Simulation summary

We ran HISS on AsCuSr [P6_3/mmc] and found that its calculated bandgap energy is 0.91 eV.
When WRu2Cu [Pmmm] is calculated with DFT-PBEsol, the polycrystalline shear wave velocity is 2.810 km s⁻¹ and the θ_D from elastic constants is 393.8 K.
We ran DFT-PBEsol on BZr2 [R3m] and found that its volume is 16.5 Å³ per atom.
When CsRbS [P42/mmc] is calculated with PBEsol+D3, the calculated smallest direct gap is 2.132 eV.
When CNNbW [Amm2] is calculated with DFT-r2SCAN, the DOS near E_F (about ±0.2 eV) is 0.110 states/eV per atom.
When AlAsGa2N2 [P3m1] (pressurized to 6 GPa) is calculated with SG4, the DOS near E_F (about ±0.4 eV) is 0.166 states/eV per atom.
When Li2NaSb [Fm-3m] is calculated with HSE12 (remark: without LO-TO splitting), the ω_max(Γ) is 306 1/cm.
When AuCuIn2Se4 [I-4] is calculated with PET-OMAD-S (machine-learned potential) (remark: without LO-TO splitting), the ω_max(Γ) is 204 1/cm.
When CNTa2 [P3m1] is calculated with DFT-PBEsol, the volume is 13.3 Å³ per atom.
When AuBiTe2 [R-3m] is calculated with DFT-PBEsol, the G_Hill is 5.19 GPa, the Hill Young's modulus E_H is 14.82 GPa, the second-order elastic constant C11 is 32.96 GPa, the second-order elastic constant C12 is 22.25 GPa and the second-order elastic constant C13 is 40.81 GPa.
When MgNiO2 [Pmmm] (uniaxial strain ε = -1.5% along [001]) is calculated with DFT-PBEsol, the Γ-point frequency of the computational cell's topmost phonon branch is 558.5 1/cm, the largest single-site spin moment (m_max) is 1.280 μ_B, the elastic strain energy is 2.105 meV per atom and the uniaxial normal stress (compression negative) is -5.127 GPa.
When HfGeP [P4/nmm] is calculated with PET-MAD-S 1.6 (machine-learned potential), the lowest optical-branch frequency at the BZ center (negative for an imaginary mode) is 76.21 1/cm.